compound	case	method	remark	thermodynamic threshold energy at 0 K [eV]
gas-phase dissociative electron attachment e⁻ + Se(NMe2) → Se⁻ + NMe2	-	B2GP-PLYP-D3(BJ)//ωB97X-D3(BJ)	not checked against measurements	0.56
gas-phase dissociative electron attachment e⁻ + GaMe3(NCMe) → GaMe2(NCMe)⁻ (as loosely held pieces) + CH3	NCMe: acetonitrile	ωB97M-V//ωB97X-D3(BJ)	not checked against measurements	2.24
gas-phase dissociative ionization e⁻ + SnMe3(tBu) → SnMe2(tBu) + CH3⁺ + 2 e⁻	-	ωB97M-V//ωB97X-D3(BJ)	not checked against measurements	12.72
gas-phase dissociative ionization e⁻ + Fe(CO)4(NCMe) → Fe(CO)3(NCMe) + CO⁺ + 2 e⁻	NCMe: acetonitrile	ωB97M-V//ωB97X-D3(BJ)	not checked against measurements; the double hybrid and the other functionals disagree	15.17
gas-phase ion-pair formation e⁻ + BCl3(PMe3) → BCl2(PMe3)⁺ + Cl⁻ + e⁻	-	r²SCAN-D4//ωB97X-D3(BJ)	not checked against measurements	6.40
electron-impact fragmentation of Ru(NH2)2 gas into the positive ion Ru(NH2)⁺ and the negative ion NH2⁻	-	CCSD(T)//ωB97X-D3(BJ)	not checked against measurements; a ground state's spin is unsure	9.78
gas-phase ion-pair dissociation e⁻ + SiHFBr2 → SiFBr2⁺ + H⁻ + e⁻	-	B2GP-PLYP-D3(BJ)//ωB97X-D3(BJ)	not checked against measurements	11.17
gas-phase reaction e + SnF2(NH2) → SnF(NH2) + F⁺ + 2e	-	r²SCAN-D4//ωB97X-D3(BJ)	not checked against measurements	20.67